First-principles data

Compound	Case	Functional	Remark	Result
(101) surface of α-cristobalite SiO2 with a single-silanol density of 4.9 nm⁻²	C atom (in C5H12CuNO; bonded to H, O and 2 C) of the adsorbed product of the step O-H* + Cu(dmap)2 → O-Cu(dmap)* + Hdmap (dmap = 1-dimethylamino-2-propoxo), adsorbed at an areal density of 0.61/nm²	HSE06 ΔSCF on r2SCAN+rVV10 geometries	not checked against measurements; the product may have lower forms	core-level C 1s binding-energy shift (relative to C bonded to 4 H in gaseous CH4) 1.58 eV
bare amorphous HfO2 substrate	C atom (in C2H5S; bonded to 3 H and C) of reacted EtSH (split into C2H5S (on Hf) and H (on O)), adsorbed at an areal density of 0.84/nm²	HSE06 ΔSCF on r2SCAN+rVV10 geometries	not checked against measurements; one small patch, and a learned potential made the glass; other products may be lower	core-level C 1s binding-energy shift (relative to C bonded to 3 H and C in gaseous EtSH) -1.17 eV
clean Ru(0001) surface	C atom (in C7H9; bonded to 3 C, and to Ru of the surface) of the adsorbed product of the step Ru(EtCp)2 → Ru(EtCp)* + EtCp*, adsorbed at an areal density of 0.99/nm²	RPBE ΔSCF on r2SCAN+rVV10 geometries	not checked against measurements; the product may have lower forms	core-level C 1s binding-energy shift (relative to C bonded to 3 C and Ru in gaseous Ru(EtCp)2, after adding the adsorbate-free surface's work function) -0.38 eV